First-principles data

the francium lithium palladium fluoride Fr2LiPd3F12 (R-3m) was studied in r²SCAN, where its energy separation between the spin-up and spin-down valence band maxima equals 0.07 eV and its CBM offset between the two spin channels equals 0.03 eV. RbCr3O5 (C2/m) was studied in r²SCAN+U, where its energy separation between the spin-up and spin-down valence band maxima equals 0.05 eV and its CBM offset between the two spin channels equals 0.39 eV. the lanthanum ytterbium niobium oxide La2YbNbO6 (P2_1/c) was studied in r²SCAN, where its energy separation between the spin-up and spin-down valence band maxima equals 0.24 eV and its CBM offset between the two spin channels equals 0.22 eV. Within r²SCAN, the rubidium potassium osmium oxide Rb3K2OsO6 (C2/m) is found to have an energy separation between the spin-up and spin-down valence band maxima of 1.44 eV and a CBM offset between the two spin channels of 0.21 eV.